Computed values

* α-Ga2O3 (R-3c) with W on 6.25% of the Ga sites (2.6×10²¹ cm⁻³), periodic array of neutral dopants, at the undoped r2SCAN lattice, no spin-orbit coupling: LAK on r2SCAN geometries (remark: not checked against measurements) share of the conduction band edge on W 2.4 %, spin splitting of the conduction band edge (minority minus majority) 0.079 eV